When Ta2KSe4 (Pm, #6) is calculated with r2SCAN+rVV10, the shear modulus is 24 GPa and the Young's modulus is 59 GPa.

We ran r²SCAN on CaRbSb (P4/nmm, #129) and found that its shear modulus is 10 GPa and its Young's modulus is 26 GPa.

When Zr3Ge2 (P4/mbm) is calculated with r²SCAN, the density is 7.14 g/cm³, the energy above competing phases is -3 meV/atom, the cohesive energy is 5.86 eV/atom and the states at Fermi level is 0.76 per eV per atom.

When MoSr4O6 (R-3c, #167) is calculated with r²SCAN, the net moment is 0.00 μB/atom.

When lead bismuth oxyiodide (PbBiO2I) (I4mm, #107) is calculated with HSE06+D3, the energy of formation is -1.11 eV/atom.

We ran r2SCAN, static, by perturbation theory on RbLaSiC4N8 (I-4, #82) and found that its largest static d for like polarisations is 0.65 pm/V and its powder-averaged static d is 0.477 pm/V.

We ran Meep, on r2SCAN on Cu2HfGa (P63/mmc) and found that its wire-grid extinction ratio at 365 nm is 34.0 dB and its wire-grid transmittance at 365 nm is 65 %.

We ran r²SCAN on AlTiIr2 (I4/mmm, #139) and found that its root-mean-square Fermi velocity is 3.60 10⁵ m/s, its plasma frequency along a is 4.46 eV, its plasma frequency along b is 4.46 eV and its plasma frequency along c is 1.69 eV.

We ran r2SCAN+rVV10 on InScTe2 (R-3m, #166) and found that its volume is 30.1 Å³/atom.

We ran r²SCAN on SnCdRb2Te4 (I-42m, #121) and found that its net moment is 0.00 μB/atom.

When Fe7Ge5O18 (P1, #1) is calculated with r2SCAN+U+rVV10, the density is 5.72 g/cm³ and the energy above competing phases is 30 meV/atom.

When the (301) Ga2InY2 surface (P4/mbm, #127) is calculated with r²SCAN, the surface energy is 1.23 J/m2.

When Ba2CdTe3 (Pnma) is calculated with r2SCAN+rVV10, the lattice thermal conductivity along a at 300 K by the Boltzmann equation in r2SCAN is 0.94 W/(m K), the lattice thermal conductivity along b at 300 K by the Boltzmann equation in r2SCAN is 1.37 W/(m K), the lattice thermal conductivity along c at 300 K by the Boltzmann equation in r2SCAN is 0.80 W/(m K), the free path beyond which half of the heat is carried at 300 K by the Boltzmann equation in r2SCAN is 18.3 nm, the mean lattice thermal conductivity with one isotope of each element at 300 K by the Boltzmann equation in r2SCAN is 1.05 W/(m K) and the share of the heat-carrying phonons' scattering that is by four-phonon collisions at 300 K by the Boltzmann equation in r2SCAN is 8.7 %.

When Sn6CsTe8 (C2/m, #12) is calculated with r2SCAN+rVV10, the energy of formation is -0.38 eV/atom.

We ran r2SCAN+U on Ca3FeSi2O8 (Pmc21) (remark: without LO-TO splitting) and found that its top optical phonon is 947 cm-1.

We ran r²SCAN on Nb3Te2 (I4/mmm) and found that its phonon-limited resistivity at 300 K along the best direction in r2SCAN is 24.40 μΩ cm, its ratio of the highest to the lowest resistivity by direction in r2SCAN is 15.83, its phonon-limited resistivity at 77 K by Ziman's formula in r2SCAN is 5.85 μΩ cm, its rise of the phonon-limited resistivity with temperature at 300 K in r2SCAN is 0.358 % per K, its Drude lifetime of the electrons at 300 K in r2SCAN is 8.2 fs and its plasma energy in r2SCAN is 4.10 eV.